PBEsol predicts that v_O× (site 1 of 4) in Pb2HfTiO6 in Cm, #8 (30-atom cell, μi = μi(pure element)) has an E_form of 4.60 eV. optPBE-vdW predicts that a neutral Ge vacancy in GeSeTe in C2 (36-atom cell, from the pure elements) (remark: doubtful: it includes the strain energy of another functional's geometry) has an E_form of 1.14 eV. r²SCAN gives v_Nb× in Rb2NbCl6 in Fm-3m, #225 (36-atom cell, μi = μi(pure element)) an E_form of 6.37 eV. WC gives v_Ti× in TiPdZn2 in F-43m, #216 (32-atom cell, μi = μi(pure element)) (remark: doubtful: it includes the strain energy of another functional's geometry) an E_form of 1.59 eV. PBEsol gives v_H× (site 2 of 2) in BaH4O2Br2 in C2/c, #15 (36-atom cell, μi = μi(pure element)) an E_form of 2.74 eV. PBEsol predicts that v_La× in La2PdZnO6 in R-3, #148 (30-atom cell, μi = μi(pure element)) has an E_form of 11.91 eV. LDA predicts that v_As× (site 4 of 5) in In5Al3P3As5 in Pm, #6 (32-atom cell, μi = μi(pure element)) (remark: doubtful: it includes the strain energy of another functional's geometry) has an E_form of 3.54 eV. r²SCAN+rVV10 gives Cu_Co× (11-fold site) in Co2PtCu4Al3 in P3m1, #156 (30-atom cell, μi = μi(pure element)) an E_form of -0.55 eV. N12 gives v_Ga× (site 1 of 7) in Ga7P3AsSb3 in Cm, #8 (42-atom cell, μi = μi(pure element)) (remark: doubtful: it includes the strain energy of another functional's geometry) an E_form of 1.71 eV. r²SCAN gives O_i× in Nb4B2SnGe in P-6m2, #187 (32-atom cell, μi = μi(pure element)) an E_form of -1.49 eV. PBEsol predicts that O_i× in Cd3HgSe2Te2 in Amm2, #38 (32-atom cell, μi = μi(pure element)) has an E_form of -0.25 eV. r²SCAN gives In_Sb× (site 2 of 4) in In5AsSb4 in Cm, #8 (30-atom cell, μi = μi(pure element)) (remark: doubtful) an E_form of 1.51 eV. LDA predicts that a neutral Be vacancy in RbBe2F5 in C2 (32-atom cell, from the pure elements) (remark: doubtful: it includes the strain energy of another functional's geometry) has an E_form of 11.72 eV. r²SCAN predicts that H_i× in AgCu4Zn8 in C2/m, #12 (26-atom cell, μi = μi(pure element)) has an E_form of 0.81 eV. r²SCAN predicts that a neutral Mg vacancy in MgIn2HfO6 in R3 (40-atom cell, from the pure elements) has an E_form of 9.83 eV. r²SCAN predicts that H_i× in YHfSb in P4/nmm, #129 (24-atom cell, μi = μi(pure element)) has an E_form of -0.70 eV. SevenNet-0 (machine-learned potential) predicts that Ge_Pd× (site 2 of 4) in Zr2Pd9Ge in P4/mmm, #123 (24-atom cell, μi = μi(pure element)) has an E_form of 0.39 eV. HSE06 predicts that v_P× in YCuP in P6_3/mmc, #194 (24-atom cell, μi = μi(pure element)) (remark: doubtful: it includes the strain energy of another functional's geometry) has an E_form of 4.28 eV. HSE06 gives H_i× in Ti2Rh9Cu in P4/mmm, #123 (48-atom cell, μi = μi(pure element)) (remark: doubtful: it includes the strain energy of another functional's geometry) an E_form of -0.25 eV. mBEEF predicts that C_i× in HfZr3 in Pmm2, #25 (Zr-rich limit, 32-atom supercell) (remark: doubtful: it includes the strain energy of another functional's geometry) has an E_form of -2.02 eV. HSE06 predicts that v_Ag× (6-fold site) in Ca3Ag4Al7 in P-1, #2 (28-atom cell, μi = μi(pure element)) (remark: doubtful: it includes the strain energy of another functional's geometry) has an E_form of 0.98 eV. r²SCAN+SOC predicts that v_Ru× (site 1 of 2) in Y5Ru2Au in Fmmm, #69 (32-atom cell, μi = μi(pure element)) (remark: doubtful: it includes the strain energy of another functional's geometry) has an E_form of 1.16 eV. r²SCAN+SOC gives a neutral Ti-on-Cu antisite in TiPdCuIn in F-43m (32-atom cell, from the pure elements) (remark: doubtful: it includes the strain energy of another functional's geometry) an E_form of 0.23 eV. r²SCAN predicts that Li_i× in CaSnN2 in R-3m, #166 (28-atom cell, μi = μi(pure element)) has an E_form of 3.50 eV. MACE-MPA-0+D3(BJ) (machine-learned potential) predicts that v_Cu× in SrCuInSe3 in P2_1/m, #11 (24-atom cell, μi = μi(pure element)) has an E_form of 0.33 eV. PET-OMat-S (machine-learned potential) gives S_i× in γ-calcium sulphate in P6_422, #181 (54-atom cell, μi = μi(pure element)) (remark: doubtful) an E_form of 2.53 eV. r²SCAN gives a neutral As vacancy (site 3 of 3) in Al6PAs5 in C222 (48-atom cell, from the pure elements) an E_form of 4.52 eV. r²SCAN+rVV10+SOC gives v_Te× (site 5 of 7) in CdZn6Te7 in R3m, #160 (42-atom cell, μi = μi(pure element)) (remark: doubtful: it includes the strain energy of another functional's geometry) an E_form of 3.49 eV. PBEsol predicts that v_Fe× in HfFe4Al in F-43m, #216 (24-atom cell, μi = μi(pure element)) has an E_form of 2.30 eV. r²SCAN predicts that v_Co× (10-fold site) in ThCo9Si2 in I4_1/amd, #141 (24-atom cell, μi = μi(pure element)) has an E_form of 1.32 eV. HSE06 gives a neutral Zr vacancy in Zr2VAl3 in R-3m (24-atom cell, from the pure elements) (remark: doubtful: it includes the strain energy of another functional's geometry) an E_form of 1.96 eV. mBEEF predicts that Sn_Pb× (site 1 of 2) in Pb3SnS4 in R-3m, #166 (32-atom cell, μi = μi(pure element)) (remark: doubtful: it includes the strain energy of another functional's geometry) has an E_form of 0.35 eV.